Crystal, Symmetry, System, Functional, Remark, Result
tetragonal intermetallic CsRbMg2Bi2, "P4mm, no. 99", "neutral vacancy on the Bi sublattice (site 2 of 2), supercell of 48 atoms", DFT-HSE06, doubtful, calculated maximum gap around the Fermi energy 0.848 eV; total magnetic moment per cell 1 μB
orthorhombic vanadium oxide VO2, "Cmcm, no. 63", -, WC, -, total magnetic moment per atom 0.33 μB per atom
Fe5Co2Pd2Ni, P4/mmm, -, SevenNet-l3i5 (machine-learned potential), -, heat of formation -0.11 eV atom⁻¹
Na2GaAlO4, I-4, -, DFT-PBEsol, doubtful, harmonic mean of the directional hole effective masses 2.860 mₑ
HfTaB4, P6/mmm, -, AM05, doubtful, N(E) within ~0.4 eV of E_F 0.236 states/eV per atom
cubic hafnium silicide Hf3Si, "Pm-3m, no. 221", "(111) slab, 7.3 Å slab", r2SCAN+SOC, -, N(E) within ~0.2 eV of E_F 1.132 states/eV per atom
monoclinic titanium tin tantalum sulfide TiSnTaS6, "Cm, no. 8", "two-dimensional structure, 1 ML", r2SCAN+rVV10+SOC, -, heat of formation -1.05 eV atom⁻¹
rhombohedral strontium copper silicide Sr2CuSi, "R3m, no. 160", "neutral H at an interstitial site, relative to the pure elements, supercell of 28 atoms", DFT-PBEsol, -, E_form -0.48 eV